First-principles data

compound & system & functional & result \\
\hline
monoclinic hafnium(IV) oxide & Ta–Sn complex ($\mathrm{Ta_{Hf}}$–$\mathrm{Sn_{Hf}}$) & HSE06 & binding energy (positive if they attract) (Sn_Hf(0) + Ta_Hf(+1) → Sn_Hf–Ta_Hf(+1)) 0.10 eV; binding energy (positive if they attract) (Sn_Hf(-2) + Ta_Hf(+1) → Sn_Hf–Ta_Hf(-1)) 0.61 eV \\
gallium mononitride & Be–Be complex ($\mathrm{Be_{i}}$–$\mathrm{Be_{Ga}}$) & HSE06 & binding energy (positive if they attract) (Be_Ga(-1) + Be_i(+2) → Be_Ga–Be_i(+1)) 1.98 eV \\